Ga<sub>2</sub>CoFe<sub>5</sub> [Pbam] was studied in DFT-r2SCAN, where its Fe–Co nearest-neighbor distance equals 2.55 Å, its minimum Fe–Fe interatomic distance equals 2.55 Å and its Fe–Ga nearest-neighbor distance equals 2.56 Å.